Computed values

| Crystal | Space group | Theory | Energy of mixing from La2SnO5 and La2PbO5 in the Pbam structure [meV/atom] |
|---|---|---|---|
| La4SnPbO10 | P2/m | SCAN+rVV10 | 2.251 |